{"compound": "In3P2As", "space_group": "P3m1, trigonal", "system": "(11-20) facet, 10.5 Å film", "method": "PW91", "electron affinity [eV]": 4.12}